sodium magnesium aluminum telluride (NaMg2AlTe4) (I-42m), (101) slab, against: water | band alignment in G0W0 (on r2SCAN's bands) (remark: about 0.3 eV more on a face of like energy) | quasiparticle ionisation energy (IE) from G_0W_0: 6.82 eV | electron affinity from one-shot GW: 2.95 eV | G0W0 driving force for oxygen evolution at pH 7: 1.57 eV
lanthanum thorium aluminum nitride (La12ThAl3N6) (P4/mmm) | r2SCAN meta-GGA | average volume per atom: 24.6 Å³/atom
intermetallic Mn2Ni3Ga (P6_3/mmc), (20-21) slab | r2SCAN meta-GGA | surface energy: 1.96 J/m2
ZrPdBi (F-43m) | r2SCAN meta-GGA | average volume per atom: 23.0 Å³/atom